First-principles data

PET-OMAD-S (machine-learned potential) gives Ge₂Hf₃ (space group P4/mbm, tetragonal) (-3.6% biaxial strain in the (001) plane) a volume of 17.8 Å^3/atom.
SevenNet-0 (machine-learned potential) predicts that Lu₃OTi (space group Pm-3m, cubic) has a volume of 20.0 Å^3/atom.
PET-OMat-S (machine-learned potential) gives K₄O₅W (space group I4, tetragonal) (-1% biaxial strain in the (110) plane) an elastic strain energy of 0.525 meV/atom and an average in-plane stress (tensile positive) of -0.497 GPa.
DFT-HSE06 gives NiAs-type BaO (space group P63/mmc) (at 8 GPa) a (V − V_0)/V_0 of -8.542 %.